Simulation summary

Fdd2 Y3Ge5(001) on Fm-3m TiN(100)
functional: r2SCAN+rVV10
work of separation: 1.68 J/m²
d$_{min}$ (film–substrate): 2.09 Å
work function of Y$_{3}$Ge$_{5}$ minus that of TiN: 1.66 eV

hexagonal Ru (0001) on a tetragonal NbTe$_{4}$ (100) substrate
functional: r2SCAN+rVV10
work of separation: 1.72 J/m²
d$_{min}$ (film–substrate): 2.53 Å
work function of Ru minus that of NbTe$_{4}$: 0.346 eV

tetragonal RuO$_{2}$ (110) on a tetragonal PbTiO$_{3}$ (100) substrate
functional: r2SCAN+rVV10
remark: this method failed a lab check: work of separation
work of separation: 1.47 J/m²

cubic BaO (100) on a cubic GaAs (110) substrate
functional: r2SCAN+rVV10
work of separation: 0.331 J/m²
d$_{min}$ (film–substrate): 3.40 Å
interface dipole barrier: -0.763 eV